First-principles data

compound; space group; system; theory; remark; result
zinc blende SiC; -; Alᵢ diffusion, path: the lowest for long-range travel, charge +3; PBEsol; not checked against measurements; "migration barrier 2.85 eV; migration volume (positive if pressure raises the barrier) 1.6 Å³; slope of migration energy vs. tensile biaxial strain in the (001) plane -29 meV/%; min. dE_m/dε over orientations (uniaxial stress ∥ [110], tensile ε > 0) -57 meV/%; max. dE_m/dε over orientations (uniaxial stress ∥ [110], tensile ε > 0) 27 meV/%"
NiSi; Pnma; Si on Ni's site paired with one Ni vacancy; r2SCAN; "this method missed its lab check on diffusion in compounds; a lower path may exist"; "energy barrier for migration in the a direction, E_m 2.34 eV; total activation enthalpy of diffusion along [100], ΔH_f + ΔH_m, at stoichiometry and 300 °C 5.86 eV; activation energy for a-axis migration, measured from the lowest-lying metastable configuration on the path 2.24 eV; migration barrier along b 2.04 eV; E_f + E_m for diffusion along [010], stoichiometric crystal at 300 °C 5.56 eV; migration energy along b, referenced to the lowest-energy metastable state on the migration path 1.94 eV"
IrSi; Pnma; interstitial Si; r2SCAN; "this method missed its lab check on diffusion in compounds; the perfect crystal would probably distort at 0 K; the crystal distorts easily, so it may depend on the cell"; "migration barrier along b 0.66 eV; migration energy along the c axis 0.66 eV"
TiB2; P6/mmm; Ru migration by the vacancy mechanism, on Ti's site, paired with a vacancy of Ti; RPBE on r2SCAN geometries; "not checked against measurements; activation energies built on it missed their lab check"; "migration barrier within the (001) plane 5.48 eV; E_m (3D), upper bound 8.53 eV; peak energy of the highest impurity–vacancy exchange step, measured from the most strongly bound impurity–vacancy pair 5.15 eV"
the Ru adatom on hcp Ru(10-10); -; in a larger cell of 165 sites, ideal cut, lowest-energy termination; PBEsol; the same calculation in r2SCAN missed its lab check; "activation energy for migration along [010] 0.55 eV; E_m (⊥ [010]) 1.27 eV"
NiAl; Pm3̄m; Ni vacancy diffusion, host-atom diffusion; PBEsol on r2SCAN geometries; "not checked against measurements; an upper bound; activation energies built on it missed their lab check"; barrier to long-range 3D migration 2.67 eV
Ta₂N; P3̄1m; vacancy-mediated migration of Ag, substituting for Ta, as a complex with a vacant Ta site; PBEsol on r2SCAN geometries; "not checked against measurements; activation energies built on it missed their lab check"; "migration barrier within the (001) plane 4.08 eV; E_m (3D), upper bound 4.08 eV; peak energy of the highest impurity–vacancy exchange step, measured from the most strongly bound impurity–vacancy pair 0.87 eV"
diffusion of the Si self-interstitial along the coincidence interface of Si-terminated CoSi2(111) with Ta-terminated WC-type TaN(0001); -; domain-matched at 7:12 surface unit cells, 10.9° twist, TaN carrying strains of -2.2% and -2.2%; RPBE; "the same calculation in r2SCAN missed its lab check; an idealized interface; may depend on the cell's width"; "migration energy barrier in the [1̄01] direction 1.60 eV; migration energy barrier in the [12̄1] direction 1.60 eV"
diffusion of the pair of substitutional S and a vacancy on Si sites in bulk C11b WSi2; -; -; r2SCAN; not checked against measurements; migration energy 1.28 eV
diffusion of the Sc vacancy along the coincidence interface of Al3Sc(111) with Si-terminated 3C-SiC(111); -; domain-matched at 4:13 surface unit cells, 13.9° twist, SiC carrying strains of 4.1% and 4.1%; PBEsol; "the same calculation in r2SCAN missed its lab check; an idealized interface"; "migration energy barrier in the [101̄] direction 2.20 eV; migration energy barrier in the [1̄21̄] direction 2.20 eV; excess migration barrier over bulk for the easiest direction -1.32 eV; migration barrier in the easiest direction minus the bulk's, plus the segregation energy -1.73 eV"
Al adatom on Al/Pt-terminated fluorite PtAl2(110); -; bulk-truncated surface; RPBE; "the same calculation in r2SCAN missed its lab check on pure metals' adatoms; this ideal face wouldn't be stable in equilibrium"; "activation energy for migration along [1̄10] 0.76 eV; E_m (⊥ [1̄10]) 1.44 eV"
RhAl; Pm-3m; Rh-Al divacancy; RPBE; the same calculation in r2SCAN missed its lab check on diffusion in compounds; "migration barrier 1.79 eV; activation energy for diffusion (formation + migration), stoichiometric crystal at 300 °C 3.51 eV; migration energy referenced to the lowest-energy metastable state on the migration path 1.65 eV"